[HSE06] Sr2LaTaO6 (space group #14), neutral Sr monovacancy, relative to the pure elements, supercell of 40 atoms (remark: doubtful: two programs disagree under PBEsol): formation energy = 8.18 eV
[LDA] Ti2VGe2 (space group #127), neutral Ge-on-vanadium antisite, relative to the pure elements, supercell of 30 atoms (remark: doubtful: it includes the strain energy of another functional's geometry): formation energy = 1.29 eV
[SevenNet-0 (machine-learned potential)] MgPbSn4Se6 (space group #10), neutral Se monovacancy (site 3 of 4), relative to the pure elements, supercell of 24 atoms: formation energy = 1.44 eV
[r2SCAN] HfSnPtSe6, neutral Hf-on-Sn antisite in a sheet, relative to the pure elements, supercell of 36 atoms: formation energy = -3.35 eV
[LDA] TiSnS2Se2 (space group #156), neutral S monovacancy (site 3 of 4), relative to the pure elements, supercell of 48 atoms (remark: doubtful: it includes the strain energy of another functional's geometry): formation energy = 2.06 eV
[HSE06] ordered Mg0.4Zn0.6S (space group #44), neutral Zn monovacancy (site 2 of 2), relative to the pure elements, supercell of 30 atoms (remark: doubtful: it includes the strain energy of another functional's geometry): formation energy = 5.40 eV
[HSE06] Rb2KNbO4 (space group #121), neutral Rb-on-K antisite, relative to the pure elements, supercell of 32 atoms (remark: doubtful: it includes the strain energy of another functional's geometry): formation energy = 0.09 eV
[HSE06] ordered RuGe0.125Si0.875 (space group #123), neutral Ge-on-Si antisite (site 1 of 5), relative to the pure elements, supercell of 32 atoms (remark: doubtful: it includes the strain energy of another functional's geometry): formation energy = 0.95 eV
[HSE06] Sr2Pt4NiGa3 (space group P-4m2), neutral Ni interstitial, 30-atom cell, from the pure elements (remark: doubtful: it includes the strain energy of another functional's geometry): formation energy = 1.57 eV
[HSE06] MoPd2Ge3 (space group #26), neutral Mo-on-Pd antisite (5-fold site), relative to the pure elements, supercell of 24 atoms (remark: doubtful: it includes the strain energy of another functional's geometry): formation energy = 2.58 eV
[HSE06] HfNbRh6 (space group #123), neutral Nb-on-Rh antisite (site 2 of 2), relative to the pure elements, supercell of 32 atoms (remark: doubtful: it includes the strain energy of another functional's geometry): formation energy = 0.77 eV
[r²SCAN+D3(BJ)-ATM] CsSn2Br5 (space group #69), neutral Sn monovacancy, relative to the pure elements, supercell of 32 atoms (remark: doubtful: it includes the strain energy of another functional's geometry): formation energy = 2.07 eV
[TM] HfCu2Al (space group P63/mmc), neutral Al-on-Hf antisite, 32-atom cell, from the pure elements (remark: doubtful: it includes the strain energy of another functional's geometry): formation energy = 1.43 eV
[optB88-vdW] La2PdAgGe2 (space group #187), neutral N interstitial defect, relative to the pure elements, supercell of 24 atoms (remark: doubtful: it includes the strain energy of another functional's geometry): formation energy = -1.03 eV
[MS-PBEl] ordered InAs0.75Sb0.25 (space group #115), neutral In monovacancy (next to 2 As and 2 Sb), relative to the pure elements, supercell of 32 atoms (remark: doubtful: it includes the strain energy of another functional's geometry): formation energy = 2.23 eV
[HSE06] Y2VIr3 (space group #166), neutral Y monovacancy, relative to the pure elements, supercell of 24 atoms (remark: doubtful: it includes the strain energy of another functional's geometry): formation energy = 3.80 eV
[PET-OMat-S (machine-learned potential)] FeCo8Ni3 (space group P-31m), neutral Co-on-Ni antisite (site 2 of 2), 36-atom cell, from the pure elements: formation energy = -0.03 eV
[PBEsol] V3WMn4 (space group #47), neutral Mn-on-vanadium antisite (8-fold site), relative to the pure elements, supercell of 32 atoms: formation energy = 0.89 eV
[SOGGA] BaZn3Ga (space group #107), neutral Zn self-interstitial, relative to the pure elements, supercell of 25 atoms (remark: doubtful: it includes the strain energy of another functional's geometry): formation energy = 0.65 eV
[PET-OMat-S (machine-learned potential)] α-magnesium, neutral monovacancy, relative to the pure elements, supercell of 36 atoms: formation energy = 0.85 eV [measured: Mg (hcp, P63/mmc): vacancy formation energy 0.79 eV]
[HSE06] Nb6WIr (space group Amm2), neutral H interstitial, 32-atom cell, from the pure elements (remark: doubtful: it includes the strain energy of another functional's geometry): formation energy = -0.30 eV
[PBEsol] MnAu2Ga (space group Pmmm), neutral Ga-on-Mn antisite, 32-atom cell, from the pure elements: formation energy = -0.09 eV
[SOGGA] ordered SnS0.5Se1.5 (space group #156), neutral Sn-on-S antisite (site 1 of 2), relative to the pure elements, supercell of 36 atoms (remark: doubtful: it includes the strain energy of another functional's geometry): formation energy = 1.11 eV
[PBEsol] HfTi2C2N (space group #156), neutral C monovacancy (next to 6 Ti), relative to the pure elements, supercell of 54 atoms: formation energy = 0.94 eV
[HSE06] BiSbTe (space group #62), neutral Bi monovacancy, relative to the pure elements, supercell of 24 atoms (remark: doubtful: it includes the strain energy of another functional's geometry): formation energy = 1.42 eV
[LDA] MgZnO2 (space group Cm), neutral O vacancy (site 1 of 6), 36-atom cell, from the pure elements (remark: doubtful: it includes the strain energy of another functional's geometry): formation energy = 5.65 eV
[PBEsol] ZnHfN2 (space group #122), neutral N monovacancy, relative to the pure elements, supercell of 32 atoms: formation energy = 3.61 eV
[PBEsol] VMoIr6 (space group P-6m2), neutral V-on-Ir antisite (site 2 of 2), 24-atom cell, from the pure elements: formation energy = 0.00 eV
[PBEsol] La6In2O (space group #225), neutral La-on-In antisite, relative to the pure elements, supercell of 36 atoms: formation energy = 1.96 eV
[PET-OMat-S (machine-learned potential)] Sc4TiAl3 (space group P4/mmm), neutral Sc vacancy, 32-atom cell, from the pure elements: formation energy = 1.99 eV
[r²SCAN+D3(BJ)] Hf4TaSe10 (space group #164), neutral Hf-on-Se antisite (site 3 of 5), relative to the pure elements, supercell of 45 atoms: formation energy = 4.45 eV
[LDA] Ga5Al3As4Sb4 (space group Cm), neutral As-on-Sb antisite (site 3 of 4), 32-atom cell, from the pure elements (remark: doubtful: it includes the strain energy of another functional's geometry): formation energy = -0.40 eV